Simulation summary

Q: What does CCSD(T)//ωB97X-D3(BJ) give for the gas-phase dissociation IrO2I2 → IrOI2 + O (remark: not checked against measurements; some of this molecule's thresholds have a large triples correction)?
A: The bond dissociation energy D_0 is 3.47 eV.

Task: estimate the r2SCAN+rVV10 result for substrate-free 1L 2H-WS₂ with one Cu adatom (remark: such values missed their lab check).
Answer: (+1/0) donor level above the valence band 1.23 eV, (+1/0) donor level below the conduction band 0.75 eV, Fermi-level position of the +1/0 charge-state transition, with the vacuum level as zero -4.72 eV, (0/-1) acceptor level above the valence band 2.35 eV, (0/-1) acceptor level below the conduction band -0.38 eV and Fermi-level position of the 0/-1 charge-state transition, with the vacuum level as zero -3.60 eV

Task: estimate the BEEF-vdW on rescaled rev-vdW-DF2 geometries result for N_Ti in TiSi(210) (Si/Ti-terminated, site depth 3.1 Å) (axes b < c < a, N relaxes off the site) (remark: the same calculation in rev-vdW-DF2 missed its lab check on pure metals).
Answer: substitutional impurity formation energy (μ_N set by gaseous NH₃ minus 3/2 H₂, μ_Ti by bulk solid Ti) 3.43 eV and ΔE_seg (this site minus the equivalent site at 5.1 Å depth) -0.65 eV

Task: estimate the ωB97X-D3(BJ) result for gaseous TaO2F⁺ (doublet, cation of: fluorodioxotantalum).
Answer: zero-point energy EZP 0.189 eV